Computed values

HSE06 hybrid DFT run on orthorhombic NbPd2 [Immm], In incorporated on the Pd sublattice (In_Pd), 1 out of 18 finished: near-Fermi-level density of states (DOS, window half-width ≈ 0.4 eV) = 0.457 states/eV per atom
HSE06 hybrid DFT run on monoclinic La3Pt7Ag2 [C2/m], neutral La vacancy (V_La) (16-fold site), 36-atom simulation cell finished: near-Fermi-level density of states (DOS, window half-width ≈ 0.4 eV) = 0.416 states/eV per atom
DFT (PBEsol) run on SnSiO4 [P63] finished: atomic volume = 19.2 Å3/atom
r2SCAN meta-GGA run on Pd20Te7 [R-3], Pt substituting for Pd (site 3 of 4), 1 in 20 finished: length of lattice vector a = 11.96 Å, unit-cell parameter c = 11.25 Å, average distance from the dopant site to its 10 nearest neighbors = 2.879 Å, change in average atomic volume = 0.117 %
HSE06 hybrid DFT run on BaRh3Ge2 [P6/mmm], Sr substituting for Ba, 1 in 6 finished: near-Fermi-level density of states (DOS, window half-width ≈ 0.4 eV) = 0.276 states/eV per atom
OFR2 run on monoclinic Y2Cr2C3 [C2/m], P incorporated on the C sublattice (P_C) (3-fold site), 1 out of 12 (remark: doubtful: it includes the strain energy of another functional's geometry) finished: energy of substitution = -0.60 eV
r2SCAN meta-GGA run on Sc2Zr3C4 [C2/m], (001) surface, 14.1 Å film finished: surface formation energy = 1.50 J m-2
r2SCAN meta-GGA run on monoclinic SrPt2SnAs(100) surface [P21/m], thickness t = 9.1 Å finished: surface formation energy = 0.73 J m-2
r2SCAN meta-GGA run on rhombohedral KReBr6 [R-3], Mn incorporated on the Re sublattice (Mn_Re), 1 out of 4 (remark: doubtful: the average over energy may be far from the value at the Fermi level itself, and can even change the other way) finished: near-Fermi-level density of states (DOS, window half-width ≈ 0.4 eV) = 0.577 states/eV per atom, electron spin polarization in an energy window around E_F = 56.29 %
r2SCAN+D3(BJ) run on Ag2ZnSiTe4 [I-42m], Ge substituting for Si, 1 in 5 (remark: doubtful: it includes the strain energy of another functional's geometry) finished: energy of substitution = 0.10 eV
PBEsol+DMFT run on O3-NaTiS2 [R-3m], neutral H interstitial, 28-atom cell finished: maximum dynamically screened moment of a d shell in the paramagnetic state = 0.399 μB, max. d-shell μ_inst = 1.537 μB
BEEF-vdW run on tetragonal PbOsO3 [I41/amd] finished: near-Fermi-level density of states (DOS, window half-width ≈ 0.4 eV) = 0.575 states/eV per atom
LDA (VWN) run on Sr5PbTe6 [P-31m] (remark: doubtful: it includes the strain energy of another functional's geometry) finished: mixing energy relative to SrTe and PbTe in the P63/mmc structure = 4.412 meV/atom
vdW-DF2 run on Pt5NiGeSi2 [I-4m2], (100) surface, 7.8 Å film (remark: doubtful: it includes the strain energy of another functional's geometry) finished: surface formation energy = 0.92 J m-2
DD-r2SCANH run on orthorhombic Au4Hf2ZrSn4 [Fmm2] finished: computed largest spacing between adjacent energy levels near the Fermi level = 0.698 eV, computed gap between the highest occupied and lowest unoccupied levels = 0.698 eV
r2SCAN meta-GGA run on hexagonal RhPdAs(10-10) surface [P-62m], thickness t = 11.1 Å finished: E_vac − E_F = 4.67 eV
r2SCAN+SOC run on trigonal Ag8Cu [P-3m1], neutral Cu self-interstitial (Cu_i), 36-atom simulation cell finished: near-Fermi-level density of states (DOS, window half-width ≈ 0.4 eV) = 0.269 states/eV per atom
HSE06 hybrid DFT run on tetragonal LaAu2ZnAl(100) surface [I-4m2], thickness t = 6.3 Å (remark: doubtful: it includes the strain energy of another functional's geometry) finished: surface formation energy = 1.15 J m-2
r2SCAN meta-GGA run on monoclinic Cs2K2OsO4(010) surface [C2/m], thickness t = 6.4 Å finished: net magnetization = 0.22 μB per atom
r2SCAN meta-GGA run on Sc3Pt3CuGe2 [P-62m] finished: computed E_gap = 0.00 eV
HSE06 hybrid DFT run on SrAu6Si [R-3m], (10-10) surface, 3.9 Å film finished: E_vac − E_F = 4.09 eV
r2SCAN meta-GGA run on monoclinic YSc5SiSe3S2 [Cm] finished: E_f = -1.82 eV atom⁻¹
DFT (PBEsol) run on CuIrS2, (11-20) slab, around 14 Å in thickness, indices relative to the ordered structure's axes, outermost Ir exchanged for Rh finished: electron affinity χ = 5.13 eV
DFT (PBEsol) run on trigonal Al2BP2As [P3m1] finished: computed largest spacing between adjacent energy levels near the Fermi level = 0.898 eV, computed gap between the highest occupied and lowest unoccupied levels = 0.898 eV
r2SCAN meta-GGA run on monoclinic Pt3Ge [C2/m] finished: atomic volume = 15.4 Å3/atom
r2SCAN meta-GGA run on TiIr2In [P4/mmm], neutral N interstitial, 32-atom cell finished: near-Fermi-level density of states (DOS, window half-width ≈ 0.4 eV) = 0.398 states/eV per atom
HSE06 hybrid DFT run on Si3GeO8 [P-4] finished: computed E_gap = 7.16 eV
SOGGA run on tetragonal Pt2CuZn(100) surface [I4/mmm], thickness t = 4.0 Å finished: computed E_gap = 0.00 eV
vdW-DF2 run on rhombohedral Ge4C(11-20) surface [R-3m], thickness t = 3.7 Å finished: near-Fermi-level density of states (DOS, window half-width ≈ 0.2 eV) = 0.537 states/eV per atom
r2SCAN meta-GGA run on monoclinic Ga2Al2BAs5 [Cm], neutral antisite Al on the As sublattice (Al_As) (site 4 of 5), 30-atom simulation cell finished: largest displacement of a host atom = 0.196 Å
optB86b-vdW run on monoclinic Ti3W5 [C2/m] finished: near-Fermi-level density of states (DOS, window half-width ≈ 0.4 eV) = 0.982 states/eV per atom
BEEF-vdW run on cubic Zr6AuAg [Pm-3], Zn incorporated on the Ag sublattice (Zn_Ag), 1 out of 4 finished: near-Fermi-level density of states (DOS, window half-width ≈ 0.4 eV) = 1.128 states/eV per atom